When ScMo2 (P6_3/mmc) is calculated with DFT (r2SCAN), the ΔH_f is 0.04 eV atom⁻¹.